Cu(cod) adsorbed on Al-terminated θ-CuAl2(001), cod: 1,5-cyclooctadiene
functional: rev-vdW-DF2
minimum Cu(ads)-Cu(surf) bond distance: 2.36 Å
shortest Cu–Al bond length between adsorbate and surface: 2.56 Å
shortest C–Al bond length between adsorbate and surface: 2.04 Å
maximum C–C bond distance in the adsorbate: 1.55 Å
largest Cu-C bond length inside the adsorbate: 2.15 Å

CuO(N,N'-dimethylacetamidinate) adsorbed on Cu(111), Me-amd: N,N'-dimethylacetamidinate
functional: rev-vdW-DF2
minimum Cu(ads)-Cu(surf) bond distance: 2.44 Å
shortest N–Cu bond length between adsorbate and surface: 2.02 Å
shortest O–Cu bond length between adsorbate and surface: 1.99 Å
largest C-N bond length inside the adsorbate: 1.46 Å
intramolecular C–C bond length of the adsorbed species: 1.51 Å
adsorbate Cu–N bond length: 1.85 Å